DFT results

| crystal | space group | system | functional | remark | result |
|---|---|---|---|---|---|
| Ti8Nb2CrSb5 | C2, monoclinic | substitutional Sn on the Sb site (next to 2 Nb and 8 Ti), 1 in 10 | DFT (r2SCAN) | - | density of states within about 0.4 eV of the Fermi energy 0.827 states/eV per atom |
| SnSi6C4Ge3 | Cm, monoclinic | neutral vacant Si site (site 3 of 6), 42-atom cell | hybrid DFT (HSE06) | - | density of states within about 0.4 eV of the Fermi energy 0.110 states/eV per atom |
| CaTi2O4 | Cmcm, orthorhombic | - | r²SCAN+D3(BJ) | - | density of states within about 0.4 eV of the Fermi energy 0.412 states/eV per atom |
| Fe4CoAl5 | P4/mmm, tetragonal | substitutional Mn on the Co site, 1 in 4 | DFT-PBEsol | - | density of states within about 0.4 eV of the Fermi energy 1.003 states/eV per atom; spin polarization near the Fermi level -53.98 %; net spin magnetization integrated over the cell 12.72 μB; maximum site-projected spin moment 2.166 μB |
| SrCaGaSi | Amm2 | W substituting for Ca, 1 in 7 | r²SCAN+SOC | - | density of states within about 0.4 eV of the Fermi energy 0.474 states/eV per atom |
| PuCoAl | P-62m, hexagonal | substitutional In on the Al site, 16.7% In | rVV10 | doubtful | density of states within about 0.4 eV of the Fermi energy 2.007 states/eV per atom; spin polarization near the Fermi level 64.36 %; net spin magnetization integrated over the cell 26.92 μB; maximum site-projected spin moment 4.869 μB |
| Ag4Cu | P4/mmm, tetragonal | substitutional Mg on the Ag site (site 5 of 5), 12.5% Mg | DFT-PBEsol | - | density of states within about 0.4 eV of the Fermi energy 0.278 states/eV per atom |
| Ti2NiAs | P-1 | P substituting for As, 1 in 8 | DFT (LDA) | - | density of states within about 0.4 eV of the Fermi energy 0.872 states/eV per atom |